| Crystal | Theory | Remark | BDE(0 K) [eV] |
|---|---|---|---|
| H atom loss from gaseous Co(O)H to form CoO | PBE0-D3(BJ)//ωB97X-D3(BJ) | not checked against measurements | 2.46 |